Computed values

compound  symmetry  system  expt.  theory  remark  result
CaLa2Zn  Immm  -  -  PBEsol  -  N(E) within ~0.2 eV of EF 0.973 states/eV per atom; Fermi-surface average of vF 3.073 10⁵ m/s; GH 18.89 GPa; E_VRH 47.57 GPa; Poisson's ratio from the Hill-averaged bulk and shear moduli 0.259; polycrystalline longitudinal sound velocity 3.298 km s⁻¹
B2GaTa5  Fmmm, No. 69  N_B center, on 1 of 8 sublattice sites  -  optB86b-vdW  -  N(E) within ~0.4 eV of EF 0.432 states/eV per atom
AgCrSe3Sr  P21/m, No. 11  -  -  PBEsol+DMFT  -  largest long-lived d-shell local moment in the paramagnetic state 3.279 μ_B; maximum short-time (τ = 0) d-shell moment 3.471 μ_B
Ag2SnSb  P21/m  neutral Ag-on-Sn antisite, 32-atom cell, from the pure elements  -  rev-vdW-DF2  doubtful: it includes the strain energy of another functional's geometry  defect formation energy 0.4 eV
Nb3CoC4  Pm-3m  -  -  HSE06  -  bulk elastic modulus 305 GPa
HfSe2SnTe2 (100) surface  C2/m, No. 12  12.5 Å slab  -  r²SCAN  -  N(E) within ~0.2 eV of EF 0.304 states/eV per atom
CsP2RbZn2 (11-20) surface  P-3m1, No. 164  10.2 Å slab  -  r²SCAN+D3(BJ)-ATM  -  VBM depth below vacuum 3.5 eV
Ag6CaY2 (10-10) surface  P6/mmm, No. 191  7.0 Å slab  -  PBEsol  -  E_vac − EF 3.9 eV
As4In7PSb2  R3m, No. 160  neutral V_In center (site 3 of 7), relative to the pure elements, supercell of 42 atoms  -  HSE06  doubtful: it includes the strain energy of another functional's geometry  defect formation energy 2.1 eV
Ag6Al  C2/m, No. 12  Au_Ag center (next to 11 Ag and 1 Al), on 1 of 24 sublattice sites  -  BEEF-vdW  doubtful: it includes the strain energy of another functional's geometry  substitution energy -0.2 eV
BaNb2O8Sn (100) surface  C2/m, No. 12  13.5 Å slab  -  HSE06  -  specific surface energy 1.7 J m-2
Fe3Pt13  Amm2, No. 38  neutral V_Pt center (site 4 of 7), 32-atom supercell, Fe-rich conditions  -  PBEsol  -  defect formation energy 1.1 eV
GaRu2Y5  Fmmm, No. 69  Zn_Ga center, on 1 of 4 sublattice sites  -  PET-OMat-S (machine-learned potential)  -  substitution energy 0.6 eV
Al4GaSb5 (100) surface  I-4m2, No. 119  6.5 Å slab  -  HSE06  -  ⟨dNN⟩ 2.660 angstrom; slab thickness d between the centres of the outermost atoms 4.877 angstrom; separation of the closest pair of atoms 2.647 angstrom
AsOY  Imm2, No. 44  -  -  LDA  -  enthalpy of formation -2.6 eV/atom
F6KRb2Y  P21/c, No. 14  -  -  HISS  -  calculated width of the largest electronic gap close to EF 9.609 eV; calculated HOMO-LUMO gap 9.609 eV
A15 Cr3Rh  -  Y_Rh center, 12.5% Y doping  -  r²SCAN  -  N(E) within ~0.4 eV of EF 1.257 states/eV per atom
AsBiSe  Pnma, No. 62  Te_As center, on 1 of 8 sublattice sites  -  PBEsol+D3(BJ)  -  N(E) within ~0.4 eV of EF 0.203 states/eV per atom
Nb2Se3  P3m1  sheet, 3 layers  -  HISS  doubtful  E_vac − EF 5.5 eV
Cs2F5OV (100) surface  I4mm, No. 107  9.3 Å slab  -  AM05  -  E_vac − E_CBM 4.6 eV
AlPd2SbZr2  I-42d, No. 122  -  -  PBEsol  -  direction-averaged hole mass mh (harmonic mean) 0.549 m_e; GH 59.28 GPa; E_VRH 154.6 GPa; elastic modulus C11 198.8 GPa; elastic modulus C12 99.06 GPa
HfO2  C2/m  (110) surface, 8.9 Å film  bulk HfO2 (phase not stated): smallest direct gap 5.9 eV  LDA  -  calculated lowest direct bandgap 4.560 eV
In3Yb  Pm-3m, No. 221  -  -  PBEsol  -  enthalpy of formation -0.4 eV/atom
Mo4S5Se2Te  Pm  sheet, 2 layers  -  HSE06+D3  -  calculated energy gap 1.6 eV